Simulation summary

Crystal & Symmetry & Case & Theory & Result \\
\hline
ordered Na0.8Li0.2Br & I4/mmm & +1% [001] uniaxial strain & r²SCAN & energy relative to the unstrained cell 0.328 meV/atom; uniaxial stress, positive in tension 0.411 GPa \\
ordered Mg0.5Zn0.5O & R-3m & - & GGA-PBE & hole mass (harmonic mean over directions) 1.176 m_e \\